First-principles data

At the vdW-DF-cx level, monoclinic As1 Bi7 S12 (No. 6) (remark: doubtful: it includes the strain energy of another functional's geometry) shows an alloy formation enthalpy from the Pnma parent compounds As<sub>2</sub>S<sub>3</sub> and Bi<sub>2</sub>S<sub>3</sub> of 11.09 meV per atom.